Calculated properties

Within Boltzmann equation in r2SCAN, Al2Be2O5 in Pna21 (temperature: 300) is found to have an average lattice thermal conductivity at 300 K (r2SCAN) of 19.8 W/mK, a κ_lat along the lowest-conductivity axis (T = 300 K, BTE, r²SCAN) of 14.66 W/mK, a lattice thermal conductivity anisotropy ratio κ_max/κ_min at 300 K (BTE, r2SCAN) of 1.84, an average relative linewidth ⟨Γ/ω⟩ at 300 K from the r2SCAN phonon Boltzmann equation of 0.83 % and a Wigner coherence term as a fraction of the total lattice thermal conductivity at 300 K (r2SCAN, Boltzmann transport) of 3.48 %.
PtNiCo in P3112 was studied in PBEsol, where its lowest principal resistivity ρ_min at 300 K (phonon scattering only) equals 3.36 μΩ-cm, its average phonon-limited current spin polarization equals 92 %, its magnitude of the average transport spin polarization (electron–phonon scattering only) equals 92 % and its highest spin polarisation of the phonon-limited conductivity along any direction equals 92 %.
MoSnIn2S2 in R-3m was studied in r2SCAN+rVV10, where its mass per unit volume equals 6.35 g/cc, its energy above the lowest-energy combination of other phases equals 39 meV per atom, its E_coh equals 3.95 eV per atom and its Fermi-level density of states equals 0.35 per eV per atom.
Within r2SCAN, the (116) face of bismuth oxytelluride (Bi2O2Te) in I4/mmm is found to have an E_surf of 0.4 J/m2.